Simulation summary

compound  space group  system  method  remark  result  measured
SnBa2O4  No. 55  -  PBE  -  bulk modulus B 89 GPa  -
rock-salt BaO(110)  -  5.9 Å slab  PBE  doubtful: it includes the strain energy of another functional's geometry  surface energy σ 0.9 J m⁻²  -
Cu3AgCo  No. 44  -  SevenNet-l3i5 (machine-learned potential)  -  Voigt–Reuss–Hill shear modulus 36.08 GPa; Young's modulus (Voigt–Reuss–Hill average) 98.93 GPa; Poisson's ratio (Voigt–Reuss–Hill average) 0.371; v_L (polycrystal) 4.402 km/s; transverse elastic wave velocity in the polycrystal 1.993 km/s; elastic-constant Debye temperature T_D 284.0 K  -
ordered Zr0.5Ti0.5S2  No. 7  -  PBE  -  mean bond length at the Zr site for 7-fold coordination 2.621 Å  -
ordered Zr0.25Ti0.75N(010)  No. 12  7.7 Å slab  LDA  -  calculated E_gap 0.0 eV  -
BN  No. 187  two-dimensional (2D) nanosheet, N = 4 layers  PBE  doubtful  conduction band minimum below the vacuum level 1.5 eV  BN (cubic, F-43m): electron affinity -0.3 eV
Sn3Si5  P-43m  -  PBEsol  -  average volume per atom 25 Å³ per atom  -
Ta2O5(110)  No. 65  11.1 Å slab  PBE  -  conduction band minimum below the vacuum level 4.1 eV  Ta2O5 (phase not stated): electron affinity 3.3 eV